Calculated properties

2H β-GaSe was studied in DFT-LDA, where its electron effective mass equals 0.10 mₑ. As measured, it has an electron mass of 0.5 m_e (hexagonal, in the basal plane).